Computed values

PBEsol predicts that the band of the Ge-H stretch of GeH2 bonded to Ge (the lower in wavenumber of 2 such; one mode per cell) at the reacting site after the step Ge2H6(g) → Ge2H5* + H* (at the two atoms of one dimer (bare Si and bare Ge)) on clean Si(001)-(2×1) surface (lateral cell size 2.4 nm²) (remark: not checked against measurements; the product may have lower forms) has an IR intensity per cell from the dynamic dipole normal to the surface of 5.2 km/mol.

r2SCAN+rVV10//rev-vdW-DF2 gives CH₃OH* decomposition to CH₂OH* and H* on the (101̄5) face of ruthenium carrying 1.8 acetylacetonate groups per square nanometer (1.69 nm² cell, acac: acetylacetonate) (remark: the same calculation in rev-vdW-DF2 missed its lab check on clean surfaces' barriers) a forward barrier Ea,fwd, referenced to the adsorbed reactant of 0.89 eV and an activation barrier for the back reaction starting from separately adsorbed products of 1.03 eV.

TASK on r2SCAN+rVV10 geometries gives a shorted capacitor of polar (Pca21) Hf0.5Zr0.5O2 (001) between Mo(110) electrodes (8 cation planes thick, ordered alloy, bcc Mo strained to fit the film, abrupt single-domain model, polarization counted from cubic fluorite, with W in place of the metal of the electrode's first plane at its top interface) (remark: not checked against measurements; such voltages were far off in lab checks, mostly with the wrong sign) a built-in voltage Vbi (top minus bottom electron barrier, D = 0) of 0.19 V.

PW6B95-D3(BJ)//ωB97X-D3(BJ) predicts that the reactant complex of the gas-phase ligand exchange TiH(N(CH3)2)2Cl + SiH4 → TiH2(N(CH3)2)2 + SiH3Cl (spin-zero state) (remark: not checked against measurements) has a relative enthalpy ΔH at 298 K (isolated reactants taken as zero) of -8.2 kJ/mol.

LAK on r2SCAN geometries gives an O atom (bonded to 3 In and 1 Ga; 2.69 Å from the defect) at an O vacancy with one H 2.3 Å away (charge -1; as H on metal; the missing O was bonded to 1 In and 2 Ga; the metals nearest to the vacant site are Ga at 1.7 Å, In at 1.7 Å, Ga at 2.2 Å, Zn at 3.2 Å and In at 3.2 Å) in amorphous In-Ga-Zn-O (In:Ga:Zn = 2:1:1) (remark: such values missed their lab check; a learned potential made the glass; it may ionize in a larger cell; metals trap two of the electrons, and in HSE06 such forms are almost never as stable as charge +1) a C_Q(¹⁷O) of 3.27 MHz.

r²SCAN gives the Sc-O pair (Sc_Si–Oᵢ) in 4H-SiC (4H polytype, charge +1, C1 but nearly Cs symmetry, atom: the defect's O, with 1 C, 1 Si and 1 Sc as neighbours) (remark: the ground state's spin is unsure) a largest principal self-force constant with all other atoms frozen of 48.9 eV/Å², a middle eigenvalue of the on-site force-constant matrix with all other atoms held fixed of 21.1 eV/Å² and an on-site force constant along the softest direction (all other atoms fixed) of 4.39 eV/Å².

transition-state theory on r2SCAN+rVV10 predicts that the reaction O-GaMe2* + H2O2 → O-GaMe(OMe)* + H2O (oxidant's insertion; following O-H* + GaMe3 → O-GaMe2* + CH4; the grafted Ga is bonded to one O and one OH of the surface) on hydroxylated β-Ga₂O₃(010) surface (5.8 terminal OH nm⁻², 5.8 bridging OH nm⁻²) (1.37 nm² slab cell) (remark: not checked against measurements) has a common logarithm of the rate constant in s⁻¹ for the adsorbed reactant to cross the barrier at 400 °C of 6.1.

HISS predicts that interstitial O near the interface of Si2N2O on Si(001) (0.3 Å into the Si from interface 2, bonded to 2 Si at charge 0, bonded to 2 Si at charge -2) (remark: one site in one model; shallow levels aren't counted) has a stable charge q for EV ≤ EF ≤ EC of Si of 0.00 e.